DFT results

Crystal  Space group  Case  Functional  Result
Mo1 O6 W1  P2_1/m  under biaxial strain of -2% in the (001) plane  rVV10  longest center-to-vertex distance in the Mo coordination polyhedron 2.059 Å; out-of-plane strain ε_⊥ for the (001) orientation 3.347 %
WMo3Te8  Pm  +1.5% biaxial strain in the (001) plane  PBE+D3(BJ)  longest center-to-vertex distance in the Mo coordination polyhedron 2.925 Å; out-of-plane strain ε_⊥ for the (001) orientation -1.446 %
Mo5 Ta1  P2/m  uniaxial [010] strain of +3%  LDA  longest center-to-vertex distance in the Mo coordination polyhedron 3.168 Å; average lateral strain -0.911 %
Al2 Hf2 Mn1 Mo1  Amm2  under biaxial strain of +1% in the (010) plane  PBE  longest center-to-vertex distance in the Mo coordination polyhedron 3.076 Å; out-of-plane strain ε_⊥ for the (010) orientation -0.708 %
Mo3 S8 W1  Pmm2  under biaxial strain of +1.6% in the (010) plane  PBE+D3(BJ)  longest center-to-vertex distance in the Mo coordination polyhedron 2.419 Å; out-of-plane strain ε_⊥ for the (010) orientation -0.531 %
Mo1 W1  Cmmm  under biaxial strain of +3% in the (010) plane  LDA  longest center-to-vertex distance in the Mo coordination polyhedron 2.794 Å; out-of-plane strain ε_⊥ for the (010) orientation -2.493 %